α-cristobalite SiO2(101) surface with 4.9 single silanol groups per nm², C atom (bonded to 3 H and Al; one of 2 alike) of intact adsorbed AlMe2(OiPr), surface concentration Γ = 0.61 nm⁻² / r2SCAN ΔSCF on r2SCAN+rVV10 geometries (remark: not checked against measurements) / core-level C 1s binding-energy shift (relative to C bonded to 3 H and Al in gaseous AlMe2(OiPr)) -0.96 eV / initial-state part of the C 1s shift (relative to C bonded to 3 H and Al in gaseous AlMe2(OiPr)) -0.22 eV / final-state (screening) part of the C 1s shift (relative to C bonded to 3 H and Al in gaseous AlMe2(OiPr)) -0.74 eV